Computed values

Compound; Space group; Functional; Work function [eV]
trigonal Co4Fe3Ge2(10-10) slab; P-3m1; r2SCAN; 4.48